Compound; Space group; System; Functional; Remark; E_form [eV]
indium gallium aluminum phosphide (InGa₆AlP₈); P1; neutral Ga vacancy (VGa) (site 2 of 6), relative to the pure elements, supercell of 32 atoms; HSE06; doubtful: it includes the strain energy of another functional's geometry; 3.29
RbO₄Br; Pnma; neutral O vacancy (VO) (site 1 of 3), relative to the pure elements, supercell of 48 atoms; vdW-DF-C09; doubtful: it includes the strain energy of another functional's geometry; -0.79
YSc3C2S2; P3m1; neutral Sc vacancy (site 3 of 3), 32-atom cell, from the pure elements; GAM; doubtful: it includes the strain energy of another functional's geometry; 5.71
lanthanum rhodium oxide (La₄RhO₇); C2/m; neutral H in an interstitial position (Hᵢ), relative to the pure elements, supercell of 36 atoms; SevenNet-l3i5 (machine-learned potential); -; -0.03